Calculated properties

When tetragonal Ru3Co2 (I4/mmm) (uniaxial [001] strain of +2.4%) is calculated with LDA, the calculated E_g is 0.00 eV.
When Ca2AuO2I (R-3m) (+1.5% biaxial strain in the (10-10) plane) is calculated with r2SCAN, the volume is 22.0 Å^3/atom.